KIrS2 (R-3m), (11-20) surface, 3.7 Å film | r²SCAN | work function 2.76 eV
Ba5Mg4Ga, (110) film, about 9 Å thick ({110} on the underlying cubic axes), with Sn for the outermost Ga | GGA-PBEsol | work function 2.66 eV
Sr2Cu3Al6(10-10) surface (P-62m, #189), film thickness 6.7 Å | HSEsol+SOC (remark: doubtful) | work function 3.23 eV
RhNiCuGa(110) surface (F-43m, #216), film thickness 8.2 Å | EV93 | work function 4.24 eV
ScVFe2 (P4/mmm), (110) surface, 6.2 Å film | GGA-PBEsol (remark: doubtful) | work function 4.12 eV
Pd8Ag(110) surface (I4/mmm, #139), film thickness 11.7 Å | OFR2 | work function 5.05 eV
Zr2Ni2Sn(100) surface (P42/mnm, #136), film thickness 10.5 Å | vdW-DF | work function 3.21 eV
LaIrRhSb2 (P4/nmm), (100) surface, 6.8 Å film | HSE | work function 4.10 eV
Ca2AlF8(100) surface (C2/m, #12), film thickness 13.1 Å | mBEEF | work function 8.05 eV
BaCa3Pd, (10-10) film, about 14 Å thick (on the ordered crystal's own axes), with Sr for the outermost Ba | HSE | work function 2.74 eV
Ti4Ru5Ga (P4/mmm), (110) surface, 8.6 Å film | HSE | work function 4.52 eV
ScHfNi (Pnma), (001) surface, 11.4 Å film | mBEEF | work function 3.05 eV
FeCo6Ni5(001) surface (Immm, #71), film thickness 10.3 Å | r²SCAN | work function 4.59 eV
Ti3Pd2(110) surface (P4/mmm, #123), film thickness 6.0 Å | r²SCAN+rVV10 | work function 4.03 eV
ScTi2Zn6(10-10) surface (P6/mmm, #191), film thickness 19.1 Å | rev-vdW-DF2 | work function 4.57 eV
KPtF6 (potassium hexafluoroplatinate(V)) (R-3, #148), (11-20) surface plane, film thickness 11.2 Å | r²SCAN | work function 8.69 eV